2D NbOClBr of NbOI2 type with alternating Cl–Br bridge order and metal pairing across Cl (row-alternating antipolar phase, in-plane cell taken from the polar form) was studied in GGA-PBEsol (remark: not checked against measurements), where its E_tot − E_tot(polar) equals 1 meV per 8-atom cell.

Within r²SCAN, single-layer NbOI2 with the NbOI2 structure (at +4% strain along the metal-oxygen chain axis with the other axis held, in a form with no polar shift, on the polar form's lattice) (remark: not checked against measurements) is found to have an E_tot − E_tot(polar) of 434.67 meV per 8-atom cell.

NbOI2-type NbOClI monolayer, Cl above / I below (paraelectric reference structure, lattice constants of the ferroelectric phase) was studied in HSE06 on r²SCAN+rVV10 geometries (remark: not checked against measurements), where its E_tot − E_tot(polar) equals 59.57 meV per 8-atom cell.